First-principles data

Q: What does PBEsol give for interstitial As in diamond cubic Si [Fd-3m] (charge +1) (remark: from a small supercell, whose images affect the defect strongly)?
A: The distance from As to Si (the 6th to 7th nearest Si) is 3.03 Å and the stretching force constant between As and Si (the 6th to 7th nearest Si) is 0.9 eV/Å².